| crystal | space group | method | remark | result |
|---|---|---|---|---|
| GdScCu4 | P21/m | HSE12s | doubtful: it includes the strain energy of another functional's geometry | energy relative to the ordered Pmna structure -0.764 meV/atom |
| AlPdPt2 | P4/mmm, tetragonal | PBEsol | without LO-TO splitting | highest phonon wavenumber at q = 0 (without LO–TO splitting) 238 cm-1 |
| Al2Cd3Sr | P6/mmm, hexagonal | HSE06 | - | bulk modulus 46 GPa |
| BP4Sc3 | R3m, rhombohedral | HSE06 | - | computed direct band gap 1.743 eV |